Calculated properties

Mg$_2$Zn$_2$S$_3$Se in P3m1, antimony at the selenium position, +1.6% biaxial strain in the (0001) plane (indexed on the ordered cell), 1 in 4 by AM05 (remark: doubtful: the moment doesn't fit the electron count, so bands are partly filled on this k-mesh) → net spin moment of the cell 0.556 μB, largest spin moment on one atom 0.261 μB
C$_2$Si in P3m1, biaxially strained by -1.2% in the (0001) plane ({111} in cubic notation) by PBE → lattice constant a 2.906 Å, lattice constant c 7.221 Å
HfSTe in P3m1, sheet, 4 layers by LDA → density of states within about 0.2 eV of the Fermi level 0.238 states/eV per atom
orthorhombic CaCl2 in Pnnm, (010) surface, 9.7 Å film by PBE → electron affinity 2.60 eV
Al$_2$BN$_3$, neutral boron-site vacancy in a sheet, simulation box of 24 atoms by PBEsol → height between the outermost atoms 0.954 Å, mean outward shift of the defect site's first shell of neighbours 0.066 Å, largest shift of a host atom 0.678 Å
Mg$_2$ZnO$_3$ in P2$_1$/m, neutral oxygen-site vacancy (next to 5 Mg and 1 Zn), 24-atom supercell, referenced to the pure elements by optB88-vdW (remark: doubtful: it includes the strain energy of another functional's geometry) → defect formation energy 6.65 eV
HfGeO$_4$ in Cmmm, neutral germanium-site vacancy, 24-atom supercell, referenced to the pure elements by PBE → defect formation energy 10.14 eV
MgSn$_3$O$_4$ in Pmm2, two-dimensional structure, thickness of 2 layers by HSE06 → calculated band gap 1.69 eV
rocksalt CsH by HSE06@PBE → calculated band gap 3.15 eV [lab value: band gap 4.4 eV (at zero pressure)]
Pt$_2$ZnCoO$_4$ in P2/m, phosphorus at the oxygen position (next to 1 Co, 1 Pt and 2 Zn), substituted fraction x = 1/16 by PBEsol → substitution energy 3.38 eV
Pt2GeSi in Pmma, (100) surface, 4.9 Å film by PBEsol → density of states within about 0.2 eV of the Fermi level 0.177 states/eV per atom
RuTe2, (010) film, about 13 Å thick by PBEsol → work function 4.67 eV
TiW in P2$_1$/m, (001)-oriented surface, 20.5 Å slab by PBEsol → surface energy 2.52 J/m²
HfZrCN in R3m, neutral Hf vacancy, 28-atom cell, from the pure elements by r2SCAN → defect formation energy 5.46 eV
Hf$_2$Ti$_2$C$_3$N in R3m, boron at the carbon position (site 2 of 3), dopant: B, 16.7% by PBEsol → density of states within about 0.4 eV of the Fermi level 0.220 states/eV per atom
Sn$_5$Ge$_3$ in P$\bar{4}$3m, arsenic at the germanium position, substituted fraction x = 1/12 by r2SCAN → lattice constant a 6.261 Å, mean distance from the doped site to its 4 nearest neighbours 2.736 Å, change in volume per atom 0.892 %